Simulation summary

La2ZnRuO6 (R-3); r2SCAN meta-GGA; magnetization M: 0.20 μ_B/atom